According to r2SCAN shifted to the HSE06 gap, Li4Sr3As2P2 (Immm) has an a-axis refractive index at 589 nm of 3.09, a RI at 589 nm (along b) of 3.07 and a c-axis refractive index at 589 nm of 3.10.